(C2H8N)2(Br2)Br2 (space group No. 12) by r²SCAN+rVV10 => enthalpy of formation -0.31 eV/atom
IrHfRb2O6 (space group No. 225) by r2SCAN meta-GGA => maximum local moment m_max 0.97 μ_B, saturation magnetisation μ_0M_s 0.00 T, unsigned degree of spin polarisation at E_F 0.0 %, ferromagnetic stabilization energy relative to the lowest competing magnetic order -130.7 meV per magnetic atom
MnOs2Sb (space group No. 225) by r2SCAN meta-GGA => K_0 239 GPa
Hg3Rb2Te4 (space group No. 72) by r²SCAN+rVV10 => density ρ 6.49 g/cm3, decomposition energy (negative if stable) 17 meV/atom, crystal binding energy relative to isolated atoms 2.13 eV/atom
Au2EuNa2 (space group No. 164) by DFT (PBE) => density ρ 6.98 g/cm3, decomposition energy (negative if stable) 68 meV/atom, crystal binding energy relative to isolated atoms 2.47 eV/atom, electronic DOS g(E_F) 0.53 per eV per atom
AgTi2H2 (space group No. 139) by rev-vdW-DF2 => V/N 11.0 Å^3/atom
Be4BaO5 (space group No. 5) by r²SCANh => V/N 10.0 Å^3/atom
InAg3Rb2Te4 (space group No. 132) by r²SCAN+rVV10 => net magnetization 0.00 μ_B/atom
ZnAuLaGe (space group No. 63) by r2SCAN meta-GGA => V/N 21.9 Å^3/atom
ThMn2C (space group P4/nmm) by r²SCAN+rVV10 => density ρ 8.64 g/cm3, crystal binding energy relative to isolated atoms 5.43 eV/atom, electronic DOS g(E_F) 0.428 per eV per atom
Gd2LuNi3Pb3 (space group Amm2) by r2SCAN meta-GGA => theoretical bandgap 0.00 eV
PbPt2La2 (space group No. 127) by r²SCAN+rVV10 => enthalpy of formation -1.13 eV/atom
TcMnSr2O6 (space group No. 123) by r²SCAN+U => density ρ 5.96 g/cm3, decomposition energy (negative if stable) 13 meV/atom, electronic DOS g(E_F) 0.19 per eV per atom
IrCsO4 (space group No. 15) by DD-r²SCANH with spin-orbit coupling => DD-r²SCANH direct–fundamental gap difference E_g,dir − E_g 0.03 eV
Ba3SeF4 (space group R-3m) by r²SCANh => V/N 23.8 Å^3/atom
BiSbPoS2 (space group No. 14) by r²SCAN+rVV10 => density ρ 6.85 g/cm3, crystal binding energy relative to isolated atoms 3.03 eV/atom